Calculated properties

| formula | symmetry | system | functional | result |
|---|---|---|---|---|
| SiO2 | P6222 | +2% biaxial strain in the (10-10) plane, other dimensions held | non-SCC DFTB (tight binding) | elastic strain energy 10.80 meV per atom; average in-plane stress (tensile positive) 6.423 GPa |
| cubic PbTiO3 | Pm-3m | - | HSE | calculated band gap Eg 2.8 eV |